DFT results

formula & system & theory & remark & result \\
\hline
interface between Si$_{4}$O$_{5}$N$_{2}$ and Si(001) & Si dangling bond (backed by three Si, a model of the Pb1 centre) with N in place of the Si near the interface, distance from interface 2 into the Si: 1.1 Å & r2SCAN & one site in one model; not checked against measurements & passivation reaction energy (negative if exothermic) exchanging atoms with N2 molecules and Si (Fermi level at mid-gap of Si) -1.59 eV \\
SiO$_{2}$/Si$_{0.75}$Ge$_{0.25}$(110) interface with the Si$_{0.75}$Ge$_{0.25}$ strained to Si & Si dangling bond (backed by three Si, a centre of the Pb family) with N in place of the Si near the interface, at a depth of 0.8 Å in the Si$_{0.75}$Ge$_{0.25}$ from interface 2 & r2SCAN & one site in one model; not checked against measurements & passivation reaction energy (negative if exothermic) exchanging atoms with N2 molecules and Si (Fermi level at mid-gap of Si0.75Ge0.25) -1.53 eV \\
C vacancy with N in place of Si beside it near the interface of SiO2 on the polar faces of 4H-SiC & 3.8 Å from the SiO$_{2}$/4H-SiC(0001) Si-face interface (interface 1), on the 4H-SiC side & HISS & one site in one model; the defect moves or rebonds away from this site; includes a wider rearrangement of the stack; a broken-symmetry spin state; not checked against measurements & passivation reaction energy (negative if exothermic) exchanging atoms with N2 molecules and Si (Fermi level at mid-gap of 4H-SiC) -0.24 eV \\
a Si dangling bond (backed by three Si) with N in place of the Si near the interface of HfO2 on Si(001) & 0.7 Å into the Si from interface 2, the lower (001) face of Si against HfO2 & HSE06 & one site in one model; not checked against measurements & passivation reaction energy (negative if exothermic) exchanging atoms with N2 molecules and Si (Fermi level at mid-gap of Si) -0.48 eV \\